crystal; symmetry; case; theory; remark; result
isolated W atom adsorbed on Ru(0001) covered by two pseudomorphic Ir overlayers; -; -; RPBE; "not checked against measurements; the added element's arrangement is assumed"; hopping barrier along the easiest diffusion direction 0.671 eV
a 6-atom Pt cluster on monolayer MoSe2; -; unreacted with the surface; r2SCAN+rVV10; this method missed its lab check; energy of the heaped or upright form relative to the flat-lying form -1.20 eV
gaseous InMe2(PH3); -; name: dimethyl(phosphine)indium; G0W0@ωB97X-D3(BJ)//ωB97X-D3(BJ); not checked against measurements; "negative of the energy of occupied level 13 relative to vacuum, counted from the highest, degenerate levels grouped 21.8 eV; negative of the energy of occupied level 14 relative to vacuum, counted from the highest, degenerate levels grouped 23.1 eV; negative of the energy of occupied level 15 relative to vacuum, counted from the highest, degenerate levels grouped 23.3 eV"
amorphous In-Ga-Zn oxide (In:Ga:Zn = 2:1:3); -; "H atom (neighbours In at 1.97 Å (which has 5 O), In at 2.04 Å (5 O); nearest O at 2.52 and 2.69 Å) at an O vacancy holding one H (charge +1; as H on metal; the missing O was bonded to 4 In; nearest metals In at 2.1 Å, In at 2.2 Å, In at 2.4 Å, In at 2.7 Å and Zn at 3.0 Å)"; LAK on r2SCAN geometries; "such values missed their lab check, which had only other elements; a learned potential made the glass"; "C_Q (e²qQ/h) of ²H 0.039 MHz; quadrupole asymmetry parameter η 0.34"
RuSi (ruthenium monosilicide); Pm-3m; hydrostatic tensile loading; DFT-r2SCAN; -; "dilatation (V − V0)/V0 at mean linear strain εm = 0.8% 2.4 %; dilatation (V − V0)/V0 at mean linear strain εm = 2% 6.1 %; dilatation (V − V0)/V0 at mean linear strain εm = 4% 12.5 %"
amorphous oxide of Ga and Zn in the atomic ratio 1:5; -; "O atom (bonded to 3 Zn; to 4 Zn without the defect; 2.69 Å from the defect) at an O vacancy (charge 0; the missing O was bonded to 4 Zn; nearest metals Zn at 1.6 Å, Zn at 1.7 Å, Zn at 1.9 Å, Zn at 2.4 Å and Zn at 3.1 Å)"; DFT-r2SCAN; "such values missed their lab check; a learned potential made the glass"; "nuclear quadrupole coupling constant C_Q of ¹⁷O 3.31 MHz; quadrupole asymmetry parameter η 0.73"
luzonite Ga0.75Al0.25As; -; boron incorporated on the arsenic sublattice (B_As), chemically ordered alloy, growth conditions giving the lowest formation energy, Δμ(B) = -0.09 eV, Δμ(As) = -0.9 eV with respect to elemental B and As; r2SCAN with HSE06 band edges; not checked against measurements; "formation energy E_f of the defect with charge -1 for a Fermi level at the top of the valence band 2.99 eV; formation energy E_f of the defect with charge -2 for a Fermi level at the top of the valence band 3.34 eV; formation energy (EF = Eg/2) 1.67 eV"
Ru2Al3; I4/mmm; yttrium diffusion by exchange with a vacancy, at a Ru lattice site with a paired Ru vacancy, rich limits bounded by the pure elements or by spontaneously forming vacancies, no competing compounds included; RPBE on r2SCAN geometries; "the same calculation in r2SCAN missed its lab check; an upper bound; diffusion in real samples may be far faster"; "activation energy for diffusion including vacancy formation in the ruthenium-rich limit 4.57 eV; activation energy for diffusion including vacancy formation in the aluminum-rich limit 2.89 eV"
bare rutile SnO2(110); -; reaction Hf(NMe2)4 → Hf(NMe2)3* + NMe2* (dissociative adsorption), surface cell area 1.29 nm²; RPBE//r2SCAN+rVV10; "not checked against measurements; an electron probably moves on adsorption; charge probably enters the slab's conduction band, so it's sensitive to the k-mesh and method; sensitive to the slab's thickness; the surface has already gained unpaired spins"; adsorption energy of the reactant before it reacts (negative values mean binding) -0.70 eV
H/Si0.5Ge0.5(100)-(2×1) at a coverage of one H on each dimer atom; -; etch step H2O2(g) → H2O (near the surface, with no covalent bond to it) + O (on the site's neighbour Si and a further Si), with the surface's Si-Si parted (the first reaction of H2O2 near the Ge-Si back bond of (*Ge)(*Si)(*SiH)GeH), near the site: one Si that starts bonded to Si at 2.34, Si at 2.36, Si at 2.39 and Ge at 2.40 Å, 1.22 nm² cell; rev-vdW-DF2//r2SCAN+rVV10; "r2SCAN+rVV10 missed its lab check on barriers; another bond may react more easily; one random arrangement of the alloy"; "barrier height ΔE‡ above the adsorbed pre-reaction complex 0.57 eV; TS energy relative to isolated reactants 0.28 eV; reverse barrier 4.88 eV; largest energy rise from any state to a later one on the reaction profile (overall barrier) 0.57 eV"
reaction Rh(EtCp)(cod)* → Rh(cyclo[CH2CH2CHCHCH2CHCHCH])(EtCp)* + H* on Rh(211) precovered with 7.9 NH per nm²; -; 1.78 nm² cell, cod: 1,5-cyclooctadiene; RPBE//rev-vdW-DF2; any barrier to entering the layer is left out; transition-state energy relative to the gas-phase reactant 2.06 eV
PtAl2; Fm-3m; free-standing 1.88 nm thick (110) film, 9 atomic layers, 300 K, current along [001]; DFT-r2SCAN; not checked against measurements; "ballistic conductance per unit width for a Fermi level shift of -0.2 eV 18.6 G₀/nm; ballistic conductance per unit width for a Fermi level shift of -0.1 eV 18.3 G₀/nm; ballistic conductance per unit width for a Fermi level shift of +0.1 eV 17.0 G₀/nm; ballistic conductance per unit width for a Fermi level shift of +0.2 eV 16.4 G₀/nm"
one cesium atom on free-standing monolayer 1H-MoSe2 with a vacancy of one molybdenum and all its six selenium neighbours; -; -; RPBE on r2SCAN+rVV10 geometries; "not checked against measurements; the empty opening is metastable; leaving the opening costs more"; penetration barrier through the sheet from the landing site 1.51 eV
AlN (aluminum nitride); -; interstitial hydrogen next to titanium incorporated on the aluminum sublattice (H_i–Ti_Al), charge -2, spin 1, about Cs symmetry, nucleus: N with 3 Al at 1.81 to 1.84 Å and 1 Ti at 2.19 Å, 2.19 Å from the atom with the most spin; r2SCAN on HSE06 geometries; in a test radical the isotropic part was over 25% off the all-electron value; "a_iso(¹⁴N) -0.98 MHz; ¹⁴N anisotropic hyperfine constant b (A∥ = a + 2b) -0.50 MHz"
amorphous Ga2O3; -; "O atom (bonded to 3 Ga; 3.32 Å from the defect) at an O vacancy (charge +2; the missing O was bonded to 3 Ga; nearest metals Ga at 1.9 Å, Ga at 2.1 Å, Ga at 2.4 Å, Ga at 3.5 Å and Ga at 3.5 Å)"; LAK on r2SCAN geometries; "such values missed their lab check; a learned potential made the glass"; nuclear quadrupole coupling constant C_Q of ¹⁷O 4.90 MHz
ZnO (zinc(II) oxide); -; sodium incorporated on the zinc sublattice next to nitrogen incorporated on the oxygen sublattice (Na_Zn–N_O), charge +2, spin 1, about C1 symmetry, nucleus: O with 1 N at 1.25 Å, 1 Zn at 2.11 Å and 1 Na at 2.21 Å, 1.25 Å from the atom with the most spin; PBEsol on HSE06 geometries; -; "¹⁷O A_iso -10.3 MHz; ¹⁷O anisotropic HFCC A_aniso (A∥ = A_iso + 2A_aniso) 26.2 MHz; electric quadrupole interaction constant eQV_zz/h of O-17 -6.85 MHz; atomic spin population (Voronoi partitioning) 0.587 electrons"
SiO2(101) (α-cristobalite, 4.9 single silanols/nm²); -; "band of the rock of CH3 bonded to Si (mixed with the antisymmetric Si-C stretch of CH3 bonded to Si; the 2nd highest in wavenumber of 3 such; 2 modes per cell) at the reacting site before the step O-SiMe3* + ZrCl4 → O-ZrCl3* + SiMe3Cl (earlier: SiMe3(NMe2) binds at O-H and loses NMe2 as HNMe2), 1.6 nm² supercell"; r2SCAN+rVV10; such values missed their lab check in r2SCAN+rVV10; "intensity-weighted band centre (harmonic) 763 cm-1; harmonic wavenumber ν̃ of the deuterated analogue (D instead of H) 622 cm-1"
amorphous InGaZnO4; -; "O atom (neighbours Ga at 1.89 Å (which has 3 O), Zn at 1.99 Å (4 O), Zn at 2.04 Å (4 O), In at 2.25 Å (5 O); 2.82 Å from the defect) at an O vacancy holding one H (charge 0; as H on metal; the missing O was bonded to 1 In, 1 Ga and 2 Zn; nearest metals Ga at 2.0 Å, Zn at 2.2 Å, In at 2.3 Å, Zn at 2.4 Å and In at 3.5 Å)"; LAK on r2SCAN geometries; "a learned potential made the glass; it may ionize in a larger cell; this form is never the stable one in HSE06"; "s contribution to the local spin moment in the PAW sphere 0.014 electrons; np↑ − np↓ within the atomic PAW sphere 0.060 electrons"
Mo at the Cu(111)/bcc Ta(110) coincidence interface; -; energetically most stable site, one solute per 0.78 nm², matched 14:10 in surface cells, 10.2° rotated, Ta at 3.1% and -2.7% strain; DFT-r2SCAN; an idealized interface, with no sites tried inside the Ta; "closest Mo-Ta separation at the solute atom 2.53 Å; closest Mo-Cu separation at the solute atom 2.56 Å; Bader charge of solute Mo 0.12 e; Hirshfeld spin moment of the Mo solute 0.00 Bohr magnetons; Mo solute Voronoi volume 13.8 Å3"
interstitial H in amorphous Ga-Zn oxide (Ga:Zn = 5:1); -; -; DFT-r2SCAN; "a learned potential made the glass; the activation energy is too high, to judge by measurements"; std. dev. over samples of the long-range hopping barrier from the deepest site, charge +1 0.26 eV
bare W(110) slab; -; O atom (bonded to S) of intact adsorbed MeSO3H, coverage = 0.88/nm2; r2SCAN ΔSCF on r2SCAN+rVV10 geometries; "not checked against measurements; at best metastable, as a reacted form is lower"; initial-state part of the O 1s shift (relative to O bonded to S in gaseous MeSO3H, after adding the adsorbate-free surface's work function) 1.10 eV
H interstitial in amorphous In-Zn-O (In:Zn = 2:1); -; N = 168 atoms, sample 6, EF − E_CBM = 0, with respect to ½H2; HSE06 (relaxed in HSE06); "a learned potential made the glass; the activation energy is too high, to judge by measurements; the highest saddle's energy is only estimated; corrected for the glass's own relaxation"; formation plus migration energy for long-range diffusion, from the lowest-energy site, charge state +1 -0.25 eV
SiH2Cl2(ads) → SiH2Cl(ads) + Cl(ads) on Si-terminated NiSi2(111), CH2CHCH2-precovered at 5.2 nm⁻²; -; 1.15 nm² surface supercell; harmonic transition-state theory on r2SCAN+rVV10//rev-vdW-DF2; "the same calculation in rev-vdW-DF2 missed its lab check on clean surfaces' barriers; the layer has a lower arrangement that the search missed; the surface itself rearranges; the layer rearranges into a higher form than its reference, and a lower one may exist; the search may have missed a lower arrangement of the layer; the barrier may be too low, as DFT didn't follow the whole path"; log10(sr) at 300 °C, with sr the reactive sticking coefficient without blocking by the layer -13.2
H_Ta defect 3.3 Å beneath the Si-terminated (10-12) surface of TaSi2; -; side-of-vacancy site for H, vacancy formation energy included; rev-vdW-DF2; -; "vertical position of H above the clean surface's outermost atoms -3.34 Å; H offset from the lattice site 1.63 Å; minimum H–Si interatomic distance 1.75 Å; minimum H–Ta interatomic distance 1.89 Å; partial charge on H from Bader analysis -0.49 e; maximum host-atom displacement 0.52 Å"
amorphous In-Ga-Zn-O (In:Ga:Zn = 3:1:1); -; "O atom (bonded to 2 In and 3 Zn; to 1 In and 3 Zn without the defect; 3.87 Å from the defect) at an O vacancy holding two H (charge +2; as one H on metal and a hydroxyl; the missing O was bonded to 1 In and 2 Ga; nearest metals Ga at 1.9 Å, Ga at 2.2 Å, In at 2.8 Å, In at 3.4 Å and In at 3.5 Å)"; HSE06 on r2SCAN geometries; "such values missed their lab check; a learned potential made the glass"; nuclear quadrupole coupling constant C_Q of ¹⁷O 3.19 MHz
Zn2 cluster adsorbed on clean NiAl(110); -; most stable horizontal arrangement; r2SCAN+rVV10; -; "shortest Zn-Zn distance in the cluster 2.69 Å; minimum distance to surface Ni atoms 2.36 Å; sum of the Bader charges of the cluster atoms 0.06 e; total Hirshfeld spin moment of the cluster 0.0 Bohr magnetons; E_adh (vs. isolated cluster at its as-adsorbed geometry, positive if bound) 3.03 eV"
wet-etch step hydrolysing the Si-H bond of SiH(GeH3)2-H (SiGe cluster model) with water and assisting NH3; -; associative pathway, 3 additional explicit waters, etchant concentration 1 mol/L; LC-ωPBE-D3(BJ)/SMD//B3LYP-D4; "this method missed its lab check; rough, as its top isn't a saddle"; "activation free energy at 25 °C (largest rise from the reactants or any earlier minimum) 102.6 kJ mol⁻¹; per-bond log10 TST rate (rate in s⁻¹) for 1 M etchant at T = 25 °C -5.2"
Zn4 cluster adsorbed on clean RuAl(110); -; lowest-energy isomer identified, without surface reaction; RPBE; "the same calculation in r2SCAN+rVV10 missed its lab check; a larger cell may hold a lower, longer shape"; "binding energy per atom relative to isolated adatoms (positive = bound) 0.03 eV; detachment energy of one atom to an isolated adatom -0.27 eV; formation energy per metal atom (reference: bulk metal) -0.46 eV; binding energy per atom relative to free atoms (positive = bound) 1.20 eV; dissociation energy into adsorbed 2-atom and 2-atom clusters -0.23 eV"
amorphous In-Ga-Zn-O (In:Ga:Zn = 5:1:3); -; "O atom (bonded to 4 In; 2.71 Å from the defect) at interstitial H (charge -1; as H on metal; nearest metals Zn at 1.7 Å, In at 1.9 Å, In at 2.7 Å, In at 3.3 Å and Ga at 3.3 Å)"; DFT-r2SCAN; "such values missed their lab check; a learned potential made the glass; usually not the lowest form at this charge"; "nuclear quadrupole coupling constant C_Q of ¹⁷O 3.81 MHz; quadrupole asymmetry parameter η 0.54"
HfZrO4; P-1; Se on O's site, an ordered alloy, on the 2i site with 1 Hf + 2 Zr + 1 O neighbours at a mean 2.20 Å; DFT-r2SCAN; this charge state isn't settled; net atomic charge of Se from Bader analysis, defect charge state -2 -1.19 e
clean (01-12)-oriented α-Fe2O3 slab; -; reaction Fe* + 3 Hhfac(g) → Fe vacancy holding 3 H + Fe(hfac)3(g) at a top Fe atom (originally bonded to 5 O), surface unit cell of 1.35 nm²; ωB97M-V//r2SCAN+rVV10; "r2SCAN+rVV10 missed its lab check on which materials etch; another spin state is close in energy"; energy change of the overall reaction per etched atom -2.17 eV
interstitial H in the subsurface of Si/Ti-terminated TiSi(210); -; axes b < c < a, the most weakly bound atom of an adsorbed layer of 10.3 H atoms/nm² (10 per cell), with the others left on the surface, most stable site 2.15 to 4.3 Å deep; r2SCAN+rVV10 on rescaled rev-vdW-DF2 geometries; the same calculation in rev-vdW-DF2 missed its lab check on pure metals; energy relative to adsorbed H 0.15 eV